Calculated properties

CuNpO₄ in No. 14 by r2SCAN -> magnetic moment 0.00 μB/atom
MoSBr in No. 216 by r2SCAN -> magnetic moment 0.00 μB/atom
Cs₂KP₇ in No. 8 by r2SCAN+rVV10 -> magnetic moment 0.00 μB/atom
NaMnTe₂ in No. 227 by r2SCAN -> magnetic moment 1.00 μB/atom
SbB₃O₆ in No. 5 by r2SCAN+D4 -> magnetic moment 0.00 μB/atom
SrRh₄P₁₂ in No. 204 by PBE -> magnetic moment 0.00 μB/atom
FeScO₃ in No. 185 by r2SCAN+U -> magnetic moment 0.00 μB/atom
Cs2KCrBr6 in P21/c by PBE -> magnetic moment 0.00 μB/atom
ThTa2O7 in C2/m by r2SCAN -> magnetic moment 0.00 μB/atom
K₂Pb₂Te₃ in No. 199 by r2SCAN+rVV10 -> magnetic moment 0.00 μB/atom
Cs₂BiCl₆ in No. 164 by r2SCAN -> magnetic moment 0.00 μB/atom
Ni4Mn5F18 in P321 by r2SCAN+U -> magnetic moment 0.04 μB/atom
Rb₂MnBr₆ in No. 225 by r2SCAN+U -> magnetic moment 0.00 μB/atom
K₂LiVO₄ in No. 5 by PBE -> magnetic moment 0.00 μB/atom
HfTiRu2 in P4/mmm by r2SCAN -> magnetic moment 0.00 μB/atom
Li3Mn2SnAs in P4mm by r2SCAN -> magnetic moment 0.00 μB/atom